Computed values

Crystal  Space group  Case  Functional  Remark  Result
Al7PAs6  Imm2  -1% (001) biaxial strain  GFN1-xTB (tight binding)  -  ΔE vs. the undeformed cell 1.152 meV atom⁻¹; average in-plane normal stress (+ tensile, − compressive) -0.860 GPa
HgZn5Te6  Cm  -3% (100) biaxial strain  Stillinger-Weber (force field)  -  ΔE vs. the undeformed cell 14.91 meV atom⁻¹; average in-plane normal stress (+ tensile, − compressive) -2.928 GPa
Pb2STe  Pmm2  +3% biaxial strain in the (100) plane, other dimensions held  MACE-MPA-0 (machine-learned potential)  -  ΔE vs. the undeformed cell 11.72 meV atom⁻¹; average in-plane normal stress (+ tensile, − compressive) 1.770 GPa
α-V2O5  -  +1% (100) biaxial strain  PET-OMat-S (machine-learned potential)  doubtful: it relaxed to a cell whose proportions differ from the given one's by over 8%  ΔE vs. the undeformed cell 0.688 meV atom⁻¹; average in-plane normal stress (+ tensile, − compressive) 0.767 GPa
1T-HfS2  -  +1.5% (0001) biaxial strain  PBE+D3(BJ)  -  ΔE vs. the undeformed cell 4.799 meV atom⁻¹; average in-plane normal stress (+ tensile, − compressive) 2.425 GPa
Ruddlesden–Popper K2NiF4  -  sheared by +2.25% between the [100] and [001] axes  SevenNet-l3i5 (machine-learned potential)  -  ΔE vs. the undeformed cell 0.409 meV atom⁻¹; shearing stress 0.375 GPa
Hf3NbO8  Amm2  +0.75% (001) biaxial strain  PBE  -  ΔE vs. the undeformed cell 2.123 meV atom⁻¹; average in-plane normal stress (+ tensile, − compressive) 4.053 GPa
Ce3In  Pm-3m  +1.5% (110) biaxial strain, out-of-plane dimension fixed  PET-OMat-S (machine-learned potential)  -  ΔE vs. the undeformed cell 4.218 meV atom⁻¹; average in-plane normal stress (+ tensile, − compressive) 1.532 GPa
wurtzite SiGe  -  -2.25% strain along the [1-100] axis, no transverse cell relaxation  GFN1-xTB (tight binding)  -  ΔE vs. the undeformed cell 5.104 meV atom⁻¹; tension-positive uniaxial stress -3.201 GPa
GaAl2InO6  R3  sheared by +2.25% between the [1-100] and [0001] axes  r2SCAN  -  ΔE vs. the undeformed cell 1.533 meV atom⁻¹; shearing stress 2.224 GPa
Ta3AlC2  P63/mmc  -2.25% (0001) biaxial strain  PET-OMAD-S (machine-learned potential)  -  ΔE vs. the undeformed cell 16.45 meV atom⁻¹; average in-plane normal stress (+ tensile, − compressive) -9.654 GPa
La2CrO6  I-42m  -1.5% (001) biaxial strain  WC  -  ΔE vs. the undeformed cell 2.695 meV atom⁻¹; average in-plane normal stress (+ tensile, − compressive) -1.850 GPa
W2MoSi6  C222  -1% (001) biaxial strain  PBE0  doubtful: it includes the strain energy of another functional's geometry  ΔE vs. the undeformed cell 2.441 meV atom⁻¹
CuPt-ordered InGaP2  R3m  +1% (0001) biaxial strain  PET-OMAD-S (machine-learned potential)  -  ΔE vs. the undeformed cell 2.069 meV atom⁻¹; average in-plane normal stress (+ tensile, − compressive) 1.429 GPa
NbW2MoSe8  Imm2  +2.25% (010) biaxial strain, out-of-plane dimension fixed  PBE+D3(BJ)  -  ΔE vs. the undeformed cell 13.01 meV atom⁻¹; average in-plane normal stress (+ tensile, − compressive) 4.563 GPa
SnSi4Ge5  I-4m2  -3.6% biaxial strain in the (001) plane, other dimensions held  GFN1-xTB (tight binding)  -  ΔE vs. the undeformed cell 35.97 meV atom⁻¹; average in-plane normal stress (+ tensile, − compressive) -7.272 GPa